formula  method  remark  result
MoCp(CO)2(NO) adsorbed on Mo(111)  rev-vdW-DF2  -  minimum Mo(ads)-Mo(surf) bond distance 2.68 Å; d_min(C–Mo), adsorbate C to surface Mo 2.06 Å; d_min(O–Mo), adsorbate O to surface Mo 2.13 Å; d_min(N–Mo), adsorbate N to surface Mo 2.00 Å; max. Mo-C bond length (adsorbate) 2.50 Å; r_max(C–C), adsorbate-internal bonds 1.44 Å
MoNI3 adsorbed on Mo/N-terminated β-Mo2N(001)  rev-vdW-DF2  the program warned about an electronic state; some starts fell apart, so it may be short-lived  minimum Mo(ads)-Mo(surf) bond distance 2.41 Å; d_min(I–Mo), adsorbate I to surface Mo 2.88 Å; d_min(N–Mo), adsorbate N to surface Mo 1.94 Å; max. Mo-I bond length (adsorbate) 3.25 Å; length of the Mo–N bond in the adsorbed state 1.81 Å